| Formula | Symmetry | Case | Functional | Remark | Result |
|---|---|---|---|---|---|
| ScGaN2 | P4/mmm | - | DFT-LDA | - | average volume per atom 10 Å³/atom |
| ordered CsCl0.5Br0.5 | P4/mmm | - | SCAN | - | computed direct band gap 5.380 eV |
| Sc3Si6N11 | P4bm | cell parameters taken from Y3Si6N11 | r2SCANh | - | computed band-gap energy 3.6 eV |
| EuGaAl3 | I-4m2 | -1% (001) biaxial strain | GGA-PBEsol | - | net spin moment 1.4 Bohr magnetons per atom |
| In4GaAlN6 | P3m1 | - | GFN1-xTB (tight binding) | without LO-TO splitting | top zone-centre optical mode 514 1/cm |
| SnCSi6 | R3m | +1% biaxial strain in the (0001) plane | GGA-PBE | - | average volume per atom 19 Å³/atom |
| SbS2 | C2/c | - | GGA-PBEsol | - | ρ 4.441 g/cm³; average nearest-neighbor distance 2.521 Å; length of lattice vector a 15.01 Å; unit cell dimension b 5.760 Å; cell length c 6.638 Å; conventional-cell β 104.3 deg |
| VHfS2Se2 | - | 2D sheet, uniaxial strain of -1% parallel to the shortest primitive vector | PW91 | - | density of electronic states g(E) within roughly 0.2 eV on either side of the Fermi level 0.460 states/eV per atom; spin polarization P close to the Fermi level 65.40 %; maximum atom-resolved spin moment 1.051 μB |
| InGaAlN3 | P3m1 | -1.5% (0001) biaxial strain | GGA-PBEsol | - | average volume per atom 12 Å³/atom |
| Bi3SbSeTe5 | Cm | +1% (100) biaxial strain | PBE+D3 | - | average volume per atom 34 Å³/atom |
| B2 TiAu | - | - | GGA-PBEsol | - | density of electronic states g(E) within roughly 0.2 eV on either side of the Fermi level 1.465 states/eV per atom; average Fermi velocity 2.754 10⁵ m/s; spin polarization P close to the Fermi level 22.74 %; elastic tensor component C11 144.7 GPa; elastic tensor component C12 149.8 GPa; elastic tensor component C44 65.59 GPa |
| HfSiC2 | P63mc | - | DFT-LDA | - | hole effective mass (harmonic mean over directions) 1.158 m_0 |